First-principles data

We ran r2SCAN on PrIrGe [Pnma] and found that its interband imaginary permittivity ε″ at 3 eV is 17 and its interband imaginary permittivity ε″ at 5 eV is 11.

When V6RhPt [Pm-3] is calculated with r2SCAN, the G is 111 GPa, the Young's modulus E is 288 GPa, the Poisson coefficient is 0.30, the theoretical density is 9.26 g/cm³, the bulk modulus is 235 GPa and the Ranganathan–Ostoja-Starzewski anisotropy index is 0.27.

We ran r2SCAN on CaIrZn [C2/m] and found that its absolute value of the nuclear quadrupole coupling constant of zinc is 20.4 MHz and its max. NQR freq. (Zn) is 6.00 MHz.

When Sc5Pt6In [Immm] is calculated with r2SCAN, the average Bader charge of Sc is 1.69 e, the average Bader charge of Pt is -1.50 e and the average Bader charge of In is 0.57 e.

We ran r2SCAN on Ca4AuInPb2 [R-3m] and found that its plasma frequency is 1.33 eV, its vF,rms is 4.45 ×10⁵ m/s, its ρλ is 143 ×10⁻¹⁶ Ω m², its lowest free-carrier plasma energy is 1.24 eV, its maximum Drude plasma frequency is 1.37 eV and its resistivity scaling figure of merit ρλ for the best axis is 136 ×10⁻¹⁶ Ω m².

We ran r2SCAN on Cu3AsSe2S2 [C2] and found that its bulk resistivity times mean free path along the axis where the product is largest is 112 ×10⁻¹⁶ Ω m².

When Ba3Pd2Zn4 [C2/m] is calculated with r2SCAN, the interband imaginary permittivity ε″ at 0.5 eV is 55, the interband imaginary permittivity ε″ at 0.75 eV is 33, the interband imaginary permittivity ε″ at 1 eV is 27, the interband imaginary permittivity ε″ at 1.25 eV is 23, the interband imaginary permittivity ε″ at 1.5 eV is 19 and the interband imaginary permittivity ε″ at 2 eV is 11.

When Hf3PdAu2Al3 [P-62m] is calculated with r2SCAN, the Vzz(Hf) is -15.5 ×10²¹ V/m², the (Vxx − Vyy)/Vzz at the Hf site is 0.83, the absolute value of the nuclear quadrupole coupling constant of hafnium is 1261 MHz, the max. NQR freq. (Hf) is 250 MHz, the Vzz(Pd) is -4.17 ×10²¹ V/m² and the (Vxx − Vyy)/Vzz at the Pd site is 0.00.